Simulation summary

HSE06+BSE run on oxide argyrodite BrLi₆O₅P, under biaxial strain of +0.5% in the (001) plane finished: lowest direct exciton binding energy = 0.849 eV, energy of the lowest optically active exciton = 6.205 eV, index of refraction at 589 nm (excitons included) = 1.774
HSE06 run on Br₆GeSr (Fm3̄m, No. 225) finished: V/N = 42 Å³/atom
SG4 run on As₅Ga₃Sb₂ (Imm2, No. 44) finished: average electron effective mass = 0.15 m_e
HSE06+D3 run on C10H10F6BrN2P (C2/m) finished: V/N = 12 Å³/atom
PBEsol+DMFT run on Fe6Ga2Al (C2/m) finished: maximum long-time d-shell magnetic moment in the paramagnetic phase = 1.738 μB, max. d-shell μ_inst = 2.315 μB, effective mass enhancement = 4.241
PET-OMat-S (machine-learned potential) run on KNa2Au3AsP (P1) finished: V/N = 25 Å³/atom
vdW-DF-cx run on PoSbBr (P3m1) finished: V/N = 33 Å³/atom
r2SCAN run on CdHgSeTe (Pmm2, No. 25), under biaxial strain of +2% in the (010) plane finished: V/N = 33 Å³/atom